According to HISS+SOC, Lu<sub>2</sub>O<sub>5</sub>Pb<sub>2</sub> (P4/mmm) has a theoretical smallest direct gap of 1.318 eV and a hole mass (harmonic mean over directions) of 0.669 m_e.
According to PBEsol, Cl<sub>6</sub>PbSr (R-3) has a volume of 31.7 Å³/atom.